When F solute atom at the [001] symmetric tilt Σ5 (210) grain boundary in face-centred cubic Au (most compressed Au substitutional site, solute coverage 1/0.76 nm⁻²) is calculated with DFT-r2SCAN (remark: this method missed its lab check), the segregation energy from a substitutional site in bulk Au (negative if bound) is -0.12 eV.